Computed values

Task: estimate the r2SCAN+rVV10 result for the reaction Sn-O + HCl → Sn-Cl + H-O of one molecule with one Sn-O bond in amorphous phase of SnO2 (at one 2.05 Å Sn–O bond chosen for a low-energy transition state, attacked Sn bonded to 5 O, leaving O bonded to 3 Sn at 106° and 126° to that bond, before the molecule arrives) (remark: a learned potential made the glass).
Answer: net charge on the attacked Sn by Bader partitioning 2.50 e and atoms-in-molecules (AIM) net charge of the leaving oxygen -1.26 e

Q: What does r2SCAN+rVV10 give for the reaction Sn-O + H2O → Sn-OH + H-O of one molecule with one Sn-O bond in amorphous phase of ZnSnO3 (product, typical 2.03 Å bond, attacked Sn [6 O], leaving O [1 Zn, 2 Sn, 106° and 128° to the bond]) (remark: a learned potential made the glass; other bonds change too; the molecule falls apart with no barrier; the attacked bond doesn't fully break)?
A: The net charge on the attacked Sn by Bader partitioning is 2.54 e, the atoms-in-molecules (AIM) net charge of the leaving oxygen is -1.32 e, the atoms-in-molecules (AIM) net charge of the molecule's oxygen is -1.27 e and the Bader effective charge of the H atom that undergoes transfer is 0.65 e.